Calculated properties

At the r2SCAN+D3(BJ) level, C<sub>6</sub>H<sub>4</sub>Br<sub>2</sub>O<sub>2</sub>Se (Pc) (under 0.5 GPa) (remark: without LO-TO splitting) shows a highest-frequency Γ mode without LO–TO splitting of 3148 1/cm.
At the SevenNet-l3i5 (machine-learned potential) level, La<sub>4</sub>AlSbSe<sub>2</sub> (P2/m) (remark: without LO-TO splitting) shows a highest-frequency Γ mode without LO–TO splitting of 196 1/cm.
At the PET-OMat-S (machine-learned potential) level, Yb<sub>4</sub>SiSe<sub>3</sub> (I4/mmm) (remark: without LO-TO splitting) shows a highest-frequency Γ mode without LO–TO splitting of 320 1/cm.
At the MACE-MPA-0 (machine-learned potential) level, TiGe<sub>3</sub> (Cmcm) (remark: without LO-TO splitting) shows a highest-frequency Γ mode without LO–TO splitting of 258 1/cm.
At the PET-OMat-S (machine-learned potential) level, FeAg<sub>2</sub>CuO<sub>4</sub> (P2/m) (remark: doubtful: it relaxed to a cell whose proportions differ from the given one's by over 8%; without LO-TO splitting) shows a highest-frequency Γ mode without LO–TO splitting of 565 1/cm.
According to r2SCAN+D3(BJ), C<sub>20</sub>H<sub>18</sub> (C2) (remark: without LO-TO splitting) has a highest-frequency Γ mode without LO–TO splitting of 3188 1/cm.
According to PBEsol, CsSrH<sub>3</sub> (Pm-3m) (-1% uniaxial strain parallel to [001]) (remark: without LO-TO splitting) has a highest-frequency Γ mode without LO–TO splitting of 1107 1/cm.
At the r2SCAN level, LiHg<sub>2</sub>TlS<sub>4</sub> (I-42m) (remark: without LO-TO splitting) shows a highest-frequency Γ mode without LO–TO splitting of 361 1/cm.